First-principles data

The (100) surface plane of Pd₆MnTi (space group P4/mmm) (TiMnPd₂ termination above 4 Pd and, on the other side, 4 Pd termination above TiMnPd₂) was studied in DFT (r2SCAN), where its mean surface energy equals 1.83 J/m² and its mean tensile surface stress averaged over directions equals 1.7 N/m.

The (111) surface plane of RhH (space group Fm3̄m) (H termination above Rh and, on the other side, Rh termination above H) was studied in DFT (r2SCAN), where its mean surface energy equals 1.26 J/m² and its mean tensile surface stress averaged over directions equals 2.0 N/m.

Within r²SCAN+rVV10, the (001) surface plane of SnHgCuAgTe₄ (space group I4̄) (half a layer of AgCu termination above 2 Te) is found to have a mean surface energy of 0.49 J/m² and a mean tensile surface stress averaged over directions of 0.2 N/m.

Within r²SCAN+rVV10, the (332) surface of Ba3P2 (space group Ia-3) (ending in Ba over Ba, half a plane of P, Ba2P2, Ba3P2 (out of Ba5P2) and Ba and, on the other side, ending in 2 Ba (out of Ba5P2) over Ba, half a plane of P, Ba, 2 P and Ba) is found to have a mean surface energy of 0.52 J/m², a filled surface states above valence top of 0.31 eV, an empty surface states below conduction bottom of 0.34 eV and a mean tensile surface stress averaged over directions of 0.4 N/m.